Simulation summary

* Sr$_2$FeTaO$_6$ (P4/mmm, no. 123), +1% biaxial strain parallel to (001): vdW-DF-cx density of states within about 0.2 eV of the Fermi level 0.286 states/eV per atom, spin polarisation near the Fermi level -43.73 %, largest spin moment on one atom 3.170 μB, energy relative to the unstrained cell 3.015 meV/atom, mean in-plane stress, positive in tension 3.720 GPa
* CeIrSn$_3$ (I4mm, no. 107): PBEsol density of states within about 0.2 eV of the Fermi level 2.152 states/eV per atom, spin polarisation near the Fermi level 80.89 %, largest spin moment on one atom 0.907 μB
* Ta$_2$Cr$_3$C$_2$N$_3$ (P3m1, no. 156): LDA density of states within about 0.2 eV of the Fermi level 0.256 states/eV per atom
* YMnSb$_2$ (P4/nmm, no. 129): PBEsol+SOC density of states within about 0.2 eV of the Fermi level 0.864 states/eV per atom, largest spin moment on one atom 3.121 μB, largest orbital moment on one atom, in size 0.054 μB